First-principles data

We ran HSE06-D3(BJ)//r2SCAN+rVV10 on the reaction [C4H10O3P]* + Mo(cht)(CO)3 → [C4H10O3P]Mo(cht)(CO)2* + CO (Mo(cht)(CO)3 = tricarbonyl(cycloheptatriene)molybdenum) at a full inhibitor layer of butylphosphonic acid (bound by BuPO3H2 + OH* → PC4H10O3* + H2O; 3.4 per nm²) on a-SiO$_2$ (4.1 OH/nm²) (1.45 nm² periodic slab model) (remark: not checked against measurements; a spectator ligand has slipped on or left its metal; an unconfirmed saddle; one patch of a glass that a learned potential made; the slab has a lower form) and found that its apparent barrier (transition state vs. separated reactants) is 1.06 eV and its ΔE‡ (from the adsorbed state) is 1.84 eV.